Simulation summary

r2SCAN meta-GGA gives the palladium gold silicide Pd6Au2Si (Amm2, orthorhombic) an interband ε2 (0.5 eV) of 84, an interband ε2 (0.75 eV) of 42, an interband ε2 (1 eV) of 36, an interband ε2 (1.25 eV) of 32, an interband ε2 (1.5 eV) of 26 and an interband ε2 (2 eV) of 18.

r2SCAN meta-GGA predicts that the magnesium aluminum boride Mg4AlB10 (P6/mmm, hexagonal) has an interband ε2 (0.5 eV) of 18, an interband ε2 (0.75 eV) of 3.7, an interband ε2 (1 eV) of 5.4, an interband ε2 (1.25 eV) of 7.3, an interband ε2 (1.5 eV) of 3.1 and an interband ε2 (2 eV) of 4.9.

r2SCAN+rVV10 gives the yttrium hafnium antimonide Y3HfSb5 (P63/mcm, hexagonal) an interband ε2 (3 eV) of 17 and an interband ε2 (5 eV) of 9.5.

r2SCAN+rVV10 predicts that the strontium palladium antimonide Sr2Pd2Sb3 (Cmcm, orthorhombic) has an interband ε2 (0.5 eV) of 29, an interband ε2 (0.75 eV) of 26, an interband ε2 (1 eV) of 25, an interband ε2 (1.25 eV) of 24, an interband ε2 (1.5 eV) of 24 and an interband ε2 (2 eV) of 13.

r2SCAN meta-GGA gives the Sc-Hf-Ni compound ScHfNi2 (Amm2, orthorhombic) an interband ε2 (3 eV) of 13 and an interband ε2 (5 eV) of 9.3.

r2SCAN+rVV10 gives the yttrium gold telluride Y4AuTe3 (Cmmm, orthorhombic) an interband ε2 (3 eV) of 5.6 and an interband ε2 (5 eV) of 9.1.

r2SCAN meta-GGA gives the lanthanum yttrium iridium germanide LaYIrGe2 (C2/m, monoclinic) an interband ε2 (0.5 eV) of 49, an interband ε2 (0.75 eV) of 32, an interband ε2 (1 eV) of 23, an interband ε2 (1.25 eV) of 17, an interband ε2 (1.5 eV) of 16 and an interband ε2 (2 eV) of 15.

r2SCAN meta-GGA predicts that the Sc-Co-Ru-Sn compound Sc3CoRu2Sn3 (P-62m, hexagonal) has an interband ε2 (0.5 eV) of 51, an interband ε2 (0.75 eV) of 23, an interband ε2 (1 eV) of 19, an interband ε2 (1.25 eV) of 23, an interband ε2 (1.5 eV) of 22 and an interband ε2 (2 eV) of 18.

r2SCAN meta-GGA predicts that Ru2AlSn (P4/mmm) has an interband ε2 (3 eV) of 12 and an interband ε2 (5 eV) of 6.3.

r2SCAN meta-GGA gives the Ti-Ni-Rh-Pt compound TiNiRhPt (Pmmm, orthorhombic) an interband ε2 (3 eV) of 28 and an interband ε2 (5 eV) of 6.3.

r2SCAN meta-GGA predicts that the Sr-Ca-Pt compound SrCa2Pt9 (R-3m, rhombohedral) has an interband ε2 (0.5 eV) of 65, an interband ε2 (0.75 eV) of 57, an interband ε2 (1 eV) of 53, an interband ε2 (1.25 eV) of 42, an interband ε2 (1.5 eV) of 34 and an interband ε2 (2 eV) of 24.

r2SCAN meta-GGA gives UIr2Ge2 (P4/nmm) an interband ε2 (3 eV) of 13 and an interband ε2 (5 eV) of 9.6.